Compound; Case; Theory; Remark; Result
β-Si3N4(0001) with 6.0 NH2/nm² and 6.0 NH/nm²; "band of the rock of NH2 bonded to Si (the higher in wavenumber of 2 such; 3 modes per cell) at the reacting site after the step N-H* + HfI4 → N-HfI3* + HI, in-plane cell area of 1.5 nm²"; r2SCAN+rVV10; "not checked against measurements; the product may have lower forms"; infrared intensity per cell for polarization perpendicular to the surface 7.4 km/mol
O/Ru(0001) at θ = 1/4 ML, hcp hollow sites, (2×2); "band of the C-C stretch of CH bonded to two C and Pt (mixed with the bend of CH bonded to two C and Pt; C-C stretch of CH2 bonded to C and Ru; the 4th highest in wavenumber of 4 such; one mode per cell) at the reacting site after the step Pt(MeCp)Me3 → C9H15Pt* + H* (Pt(MeCp)Me3 dissociates at a C-H bond of the ring's methyl), in-plane cell area of 1.0 nm²"; r2SCAN+rVV10; "not checked against measurements; the product may have lower forms"; infrared intensity per cell for polarization perpendicular to the surface 0.0 km/mol
α-cristobalite SiO2(101) slab bearing 4.9 single silanols (≡Si-OH) per square nanometer of surface; "band of the O-H stretch of weakly hydrogen-bonded OH bonded to Si (the 3rd highest in wavenumber of 3 such; one mode per cell) at the reacting site after the step O-H* + HfCp2Cl2 → O-Hf(C5H5)2Cl* + HCl, in-plane cell area of 1.6 nm²"; r2SCAN+rVV10; "not checked against measurements; the product may have lower forms"; infrared intensity per cell for polarization perpendicular to the surface 100 km/mol
H-passivated Si(100)-2×1 surface made up of H–Si–Si–H dimers; "band of the rock of CH3 bonded to N (the 2nd highest in wavenumber of 3 such; 2 modes per cell) at the reacting site after the step Si-H* + HfCp(NMe2)3 → Si-Hf(C5H5)(NMe2)2* + HNMe2, in-plane cell area of 1.2 nm²"; GGA-PBEsol; "not checked against measurements; the product may have lower forms"; infrared intensity per cell for polarization perpendicular to the surface 2.0 km/mol
a-InGaZnO4 surface at a coverage of 6.9 OH/nm²; "band of the Hf-O stretch of OH bonded to Hf and In (mixed with the bend of OH bonded to Ga and In; one mode per cell) at the reacting site before the step O-H* + O-HfCl3* → (O)2HfCl2* + HCl (earlier: HfCl4 binds at O-H and loses Cl as HCl), in-plane cell area of 1.2 nm²"; r2SCAN+rVV10; "not checked against measurements; one small patch, and a learned potential made the glass"; infrared intensity per cell for polarization perpendicular to the surface 4.2 km/mol
zincblende ZnS(110) surface with one H2S adsorbed per surface Zn atom and 1/3 of the molecules dissociated to SH + H; "band of the Hf-Cl stretch of Cl bonded to Hf (mixed with the Zn-S stretch of SH bonded to Hf and Zn; one mode per cell) at the reacting site after the step S-H* + HfCl4 → S-HfCl3* + HCl, in-plane cell area of 1.2 nm²"; r2SCAN+rVV10; "not checked against measurements; the product may have lower forms"; infrared intensity per cell for polarization perpendicular to the surface 1.4 km/mol
hydroxylated α-Al2O3(0001), with 15.3 bridging OH per nm²; "band of the bend of OH bonded to two Al (mixed with the rock of CH3 bonded to Al; the 4th highest in wavenumber of 4 such; one mode per cell) at the reacting site after the step O-SiMe3* + AlMe3 → O-AlMe2* + SiMe4 (earlier: SiMe3(NMe2) binds at O-H and loses NMe2 as HNMe2), 1.4 nm² cell"; GGA-PBEsol; "not checked against measurements; the product may have lower forms; less sure, as it couples to atoms that were held"; infrared intensity per cell for polarization perpendicular to the surface 0.4 km/mol
hydroxylated (001)-oriented monoclinic HfO2 surface with 7.6 × 10¹⁴ bridging OH/cm²; band of the O-H stretch of weakly hydrogen-bonded OH bonded to two Hf (one mode per cell) at the reacting site after the step O-H* + MoO2Cl2 → O-MoO2Cl* + HCl, in-plane cell area of 1.1 nm²; GGA-PBEsol; "not checked against measurements; the product may have lower forms; rough, from few k-points"; infrared band strength per cell, summed over the two in-plane axes 290 km/mol
clean (110) surface of molybdenum; "band of the C-H stretch of CH2 bonded to two Mo and N (the lower in wavenumber of 2 such; one mode per cell) at the reacting site after the step NMe2* → MeN=CH2* + H* (earlier: NMe2 is adsorbed alone), in-plane cell area of 1.1 nm²"; r2SCAN+rVV10; "not checked against measurements; the product may have lower forms"; infrared intensity per cell for polarization perpendicular to the surface 0.1 km/mol
clean (111) surface of iridium; band of the scissor of CH2 bonded to C and Zn (one mode per cell) at the reacting site after the step ZnEt2 → ZnEt* + Et*, in-plane cell area of 1.0 nm²; GGA-PBEsol; "not checked against measurements; the product may have lower forms"; infrared intensity per cell for polarization perpendicular to the surface 0.4 km/mol
H-passivated Ge(100)-2×1 surface made up of H–Ge–Ge–H dimers; "band of the Hf-N stretch of N bonded to two C and Hf (mixed with the N-C stretch of CH2 bonded to C and N; the lower in wavenumber of 2 such; one mode per cell) at the reacting site after the step Ge-H* + Hf(NEtMe)4 → Ge-Hf(NEtMe)3* + HNEtMe, in-plane cell area of 1.3 nm²"; GGA-PBEsol; "not checked against measurements; the product may have lower forms"; infrared intensity per cell for polarization perpendicular to the surface 0.0 km/mol
clean (111) surface of copper; "band of the symmetric Cu-C stretch of C bonded to three Cu and O (mixed with the motion of the slab's own bonds; skeletal bend at Cu bonded to C and 9 Cu; one mode per cell) at the reacting site after the step Mo(CO)6 → Mo(CO)5* + CO*, in-plane cell area of 0.9 nm²"; GGA-PBEsol; "not checked against measurements; the product may have lower forms"; infrared intensity per cell for polarization perpendicular to the surface 0.1 km/mol